DFT results

crystal  symmetry  system  functional  remark  result
HZO (HfZrO4)  I4_1md, no. 109  -  PBEsol  -  theoretical density 8.441 g/cm3; average nearest-neighbor distance 2.059 angstrom; lattice parameter a 7.134 angstrom; lattice constant c 10.32 angstrom
IrCo3Si4  Pm  -  LDA  -  net magnetization 0.03 μB per atom
indium(III) oxide (In2O3)  P3_121, no. 152  biaxially strained by +0.5% in the (11-20) plane  r2SCAN+rVV10  doubtful  harmonic average of the effective mass of holes over crystal directions 1.991 m_0
O5WZr  I4mm, no. 107  -  revPBE  -  heat of formation -2.47 eV per atom
SbSe4V  -  atomically thin sheet, +0.8% in-plane uniaxial strain perpendicular to the shortest lattice vector  HSEsol  doubtful: this k-mesh is coarse for a metal  workfunction 5.82 eV
TiMoN  P3m1  -  SevenNet-l3i5 (machine-learned potential)  without LO-TO splitting  highest Γ-point phonon frequency 542 cm⁻¹
Ge2InNbO6  P4/mmm, no. 123  -  SevenNet-0 (machine-learned potential)  without LO-TO splitting  highest Γ-point phonon frequency 779 cm⁻¹
BaSrVSnO6  P3m1  -  PBE  without LO-TO splitting  highest Γ-point phonon frequency 620 cm⁻¹